DFT results

| Compound | Symmetry | Case | measured | Method | Result |
|---|---|---|---|---|---|
| CdHg3Zn3Se7 | R3m | - | - | hybrid DFT (HSE06) | onset of strong absorption (10 per μm) 2.345 eV; reflectance at 589 nm 24.15 %; refractive index at 589 nm 2.871; extinction coefficient at 589 nm 0.395; refractive index at 193 nm 2.266; extinction coefficient at 193 nm 2.099 |
| TiGeO4 | I-4 | cell parameters taken from SiGeO4 | - | GW (G0W0@HSE06) | onset of strong absorption (10 per μm) 8.300 eV; reflectance at 589 nm 6.153 %; refractive index at 589 nm 1.660; extinction coefficient at 589 nm 0.000; refractive index at 193 nm 1.867; extinction coefficient at 193 nm 0.000 |
| rhombohedral sulphur | R-3 | -2.25% biaxial strain in (11-20), no Poisson relaxation | unstrained S (Fddd): refractive index 2.038 (native sulphur) | rev-vdW-DF2 | onset of strong absorption (10 per μm) 2.573 eV; reflectance at 589 nm 30.06 %; refractive index at 589 nm 3.425; extinction coefficient at 589 nm 0.087; refractive index at 193 nm 1.738; extinction coefficient at 193 nm 0.629 |
| Ca5Bi2O2 | P4/mmm | +1.2% biaxial strain in the (001) plane | - | RS-DDH | onset of strong absorption (10 per μm) 2.009 eV; reflectance at 589 nm 29.50 %; refractive index at 589 nm 3.268; extinction coefficient at 589 nm 0.572; refractive index at 193 nm 1.295; extinction coefficient at 193 nm 1.610 |
| ScSiIO6 | P312 | - | - | M05 | onset of strong absorption (10 per μm) 3.918 eV; reflectance at 589 nm 18.45 %; refractive index at 589 nm 2.506; extinction coefficient at 589 nm 0.000; refractive index at 193 nm 2.629; extinction coefficient at 193 nm 1.025 |
| HfOI2 | R3m | at p = 0.5 GPa | - | rev-vdW-DF2 | onset of strong absorption (10 per μm) 2.563 eV; reflectance at 589 nm 28.56 %; refractive index at 589 nm 3.290; extinction coefficient at 589 nm 0.135; refractive index at 193 nm 1.925; extinction coefficient at 193 nm 1.615 |
| MgGa2SnN4 | Amm2 | - | - | hybrid DFT (HSE06) | onset of strong absorption (10 per μm) 3.648 eV; refractive index at 193 nm 2.831; extinction coefficient at 193 nm 0.685 |
| Ba3Sn2GeF18 | R32 | - | - | hybrid DFT (HSE06) | onset of strong absorption (10 per μm) 8.680 eV; reflectance at 589 nm 2.876 %; refractive index at 589 nm 1.409; extinction coefficient at 589 nm 0.000; refractive index at 193 nm 1.490; extinction coefficient at 193 nm 0.000 |
| Ir4Sb4TeS3 | R3 | - | - | DFT (r2SCAN) | onset of strong absorption (10 per μm) 1.942 eV; reflectance at 589 nm 46.60 %; refractive index at 589 nm 5.179; extinction coefficient at 589 nm 0.784; refractive index at 193 nm 1.878; extinction coefficient at 193 nm 2.478 |
| orthorhombic perovskite cadmium titanium oxide | Pnma | - | - | DFT (PBEsol) | onset of strong absorption (10 per μm) 2.590 eV; reflectance at 589 nm 26.71 %; refractive index at 589 nm 3.139; extinction coefficient at 589 nm 0.000; refractive index at 193 nm 1.999 |
| CuAu-I ordered InGaAs2 | P-4m2 | - | - | DFT (r2SCAN) | onset of strong absorption (10 per μm) 1.837 eV; reflectance at 589 nm 39.75 %; refractive index at 589 nm 4.153; extinction coefficient at 589 nm 1.010; refractive index at 193 nm 1.223; extinction coefficient at 193 nm 2.569 |
| PtS2O8 | C2/m | - | - | rev-vdW-DF2 | onset of strong absorption (10 per μm) 2.379 eV; reflectance at 589 nm 20.49 %; refractive index at 589 nm 2.646; extinction coefficient at 589 nm 0.138; refractive index at 193 nm 1.544; extinction coefficient at 193 nm 0.652 |